Crystal	Space group	System	Theory	Remark	Result
Sr3ZrTi2O9	P4/mmm	+1% biaxial strain in the (110) plane	PBEsol	-	strain energy 2.463 meV/atom; average in-plane stress (tensile positive) 3.333 GPa
Zn3S2Se	P3m1	+2% biaxial strain in the (0001) plane	PET-OMat-S (machine-learned potential)	-	strain energy 6.870 meV/atom; average in-plane stress (tensile positive) 2.508 GPa
cubic TiLaO₃	No. 221	+2.4% isotropic strain within the (001) plane	PBEsol	doubtful	strain energy 14.08 meV/atom
rhombohedral gallium aluminum oxide (GaAl₃O₆)	No. 146	+1.5% (112̄0) biaxial strain, out-of-plane dimension fixed	PBEsol	-	strain energy 6.258 meV/atom; average in-plane stress (tensile positive) 7.807 GPa
monoclinic Sr₂SbVO₆	No. 6	+2% axial strain in the [100] direction	SevenNet-l3i5 (machine-learned potential)	-	strain energy 1.955 meV/atom; stress along the uniaxial loading direction (positive for tension) 1.932 GPa
cubic Si₅Ge₃	No. 215	-2.4% isotropic strain within the (111) plane	GFN1-xTB (tight binding)	-	strain energy 14.16 meV/atom; average in-plane stress (tensile positive) -4.250 GPa
rhombohedral iron tin silicide (Fe₄SnSi₃)	No. 146	+1% uniaxial deformation along [0001], cell otherwise fixed	SevenNet-0 (machine-learned potential)	-	strain energy 0.913 meV/atom; stress along the uniaxial loading direction (positive for tension) 2.298 GPa
monoclinic Ge₂Sb₂Se₂Te₃	No. 8	+4.5% (001) biaxial strain, out-of-plane dimension fixed	MACE-MPA-0 (machine-learned potential)	-	strain energy 25.05 meV/atom; average in-plane stress (tensile positive) 2.553 GPa